Simulation summary

rubidium potassium copper arsenide Rb3K2CuAs2 in R-3m by r2SCAN → Voigt–Reuss–Hill shear modulus 9.03 GPa, Young's modulus E in the Hill approximation 23.40 GPa, second-order elastic constant C11 36.62 GPa, second-order elastic constant C12 13.56 GPa, second-order elastic constant C13 5.06 GPa, second-order elastic constant C33 51.38 GPa
Ga3B2P3Sb2 in R3m by MACE-MPA-0 (machine-learned potential) → Voigt–Reuss–Hill shear modulus 30.25 GPa, Young's modulus E in the Hill approximation 80.40 GPa, second-order elastic constant C11 116.5 GPa, second-order elastic constant C12 52.70 GPa, second-order elastic constant C13 57.75 GPa, second-order elastic constant C33 139.8 GPa
BiSbSeTe2 in R-3m by MACE-MPA-0+D3(BJ) (machine-learned potential) → Voigt–Reuss–Hill shear modulus 18.34 GPa, Young's modulus E in the Hill approximation 46.97 GPa, second-order elastic constant C11 69.39 GPa, second-order elastic constant C12 22.15 GPa, second-order elastic constant C13 26.47 GPa, second-order elastic constant C33 40.98 GPa
Y3Sc5C2N2S4 in Cm by PET-OMat-S (machine-learned potential) → Voigt–Reuss–Hill shear modulus 82.29 GPa, Young's modulus E in the Hill approximation 200.7 GPa, highest phonon frequency at q = 0 for the cell used in the calculation 540.7 cm^-1, energy relative to the composition-weighted average of Y4CNS2 and Sc4CNS2 in their P2/m forms 31.74 meV/atom, ν (Hill average) 0.219, polycrystalline longitudinal sound velocity 7.298 km s⁻¹
CsCuS in Cmcm by PBEsol → Voigt–Reuss–Hill shear modulus 7.01 GPa, Young's modulus E in the Hill approximation 18.61 GPa, ν (Hill average) 0.327, polycrystalline longitudinal sound velocity 2.646 km s⁻¹, polycrystalline transverse sound velocity 1.341 km s⁻¹
zinc metastannate in R32 by rigid-ion Morse (force field) → Voigt–Reuss–Hill shear modulus 75.71 GPa, Young's modulus E in the Hill approximation 196.2 GPa, second-order elastic constant C11 269.0 GPa, second-order elastic constant C12 113.0 GPa, second-order elastic constant C13 97.88 GPa, second-order elastic constant C33 286.0 GPa
InAl4As3Sb2 in C2 by PET-OMat-S (machine-learned potential) → Voigt–Reuss–Hill shear modulus 31.56 GPa, Young's modulus E in the Hill approximation 79.61 GPa, ν (Hill average) 0.261, empirically estimated Vickers hardness 4.765 GPa, polycrystalline longitudinal sound velocity 4.799 km s⁻¹, polycrystalline transverse sound velocity 2.728 km s⁻¹
LaTlInBiSe4 in P2/m by SOGGA11 → Voigt–Reuss–Hill shear modulus 18.41 GPa, Young's modulus E in the Hill approximation 46.05 GPa, ν (Hill average) 0.251, polycrystalline longitudinal sound velocity 2.834 km s⁻¹, polycrystalline transverse sound velocity 1.635 km s⁻¹, ΘD (elastic) 174.7 K